PBEsol on HSE06 geometries run on corundum (Al2O3), La on the Al site paired with an O vacancy defect, -1 charge state, S = 1/2, symmetry close to C1 finished: integrated spin density summed over all Al sites = 0.40 electrons, integrated spin density summed over all La sites = 0.34 electrons, integrated spin density summed over all O sites = 0.26 electrons